First-principles data

Formula; Space group; System; Functional; Frequency below which phonons contribute 50% of κ_L [cm^-1]; Frequency below which phonons contribute 90% of κ_L [cm^-1]
GeS2; I-42d; at 600 K; r²SCAN; 51; 129
Zn2Sc2O5; R3m, rhombohedral; at a temperature of 300 K; r²SCAN; 80; 229
2H-CuGaO2; P63/mmc; at 300 K; r²SCAN; 64; 200
VAs2O7; P21, monoclinic; at a temperature of 600 K; r²SCAN+U; 57; 283
AgCoF5; C2/c, monoclinic; at a temperature of 300 K; r²SCAN+U; 65; 338
Ba2CoSbO6; I4/mmm; at 300 K; r²SCAN+U; 74; 260
phe-beryllium phosphorus nitride; -; at a temperature of 300 K; r²SCAN; 123; 252
Na2BeGeO4; P21/c, monoclinic; at a temperature of 600 K; r²SCAN; 64; 247